Simulation summary

According to DD-RSH-CAM, Ca_In in ZnInGaO4 in R3m has a displacement of the Ca atom from the lattice site (charge +1) of 0.08 Å.